{"compound": "methylated amorphous SiO2 (a model of SiOCH), with 2.8 Si-CH3 and 1.4 OH per nm²", "system": "pentakis(dimethylamido)tantalum adsorbed on a full inhibitor layer of bis(dimethylamino)dimethylsilane (bound by SiMe2(NMe2)2 + H* → SiC4H12N* + C2H7N; 0.7 per nm²), 1.45 nm² cell", "method": "HSE06-D3(BJ)//r2SCAN+rVV10", "remark": "not checked against measurements; one patch of a glass that a learned potential made; the slab may have a lower form", "molecular adsorption energy (negative if bound) [eV]": -0.84}
{"compound": "β-Si3N4(0001) with 6.0 OH/nm² and 6.0 NH/nm²", "system": "butanethiol adsorbed, 1.50 nm² surface unit cell", "method": "ωB97M-V//r2SCAN+rVV10", "remark": "not checked against measurements; the slab has a lower form", "molecular adsorption energy (negative if bound) [eV]": -0.65}